Calculated properties

compound	symmetry	case	method	mean lattice constant a (of the host's cell) [Å]
InP	F-43m	ordered alloy with S on 1 of 8 P sites, neutral In8P7S cell of symmetry F-43m	RPBE	6.064
GaAs	F-43m, no. 216	ordered substitutional alloy with Si occupying 1/8 of the As sites, modeled as electrically neutral Ga8As7Si in a F-43m cell	RPBE	5.794